* NaInO2 (sodium indate) (R-3m), on the lattice of AgInO2: PBE+D4 (remark: doubtful; without LO-TO splitting) highest phonon wavenumber at q = 0 (without LO–TO splitting) 599 1/cm
* WGeSi (I4mm), -3% biaxial strain in the (001) plane: TPSS calculated band gap E_g 0.00 eV
* GaAlSb2 (P3m1): PBE+D3(BJ) average volume per atom 28.9 A^3/atom
* ScBi2AlO6 (R3): PET-OMat-S (machine-learned potential) G_Hill 55.94 GPa, isotropic Young's modulus in the Voigt–Reuss–Hill (VRH) scheme 143.8 GPa, C11 229.2 GPa, C12 112.2 GPa, C13 46.99 GPa, C33 168.1 GPa